{"formula": "Ag2BiGeO5", "sg": "Cc", "xc": "r2SCAN+rVV10", "mean atomic volume [Å3/atom]": 14.5}
{"formula": "LiAgF₄", "sg": "C2/c", "xc": "r2SCAN", "formation energy [eV/atom]": -1.90}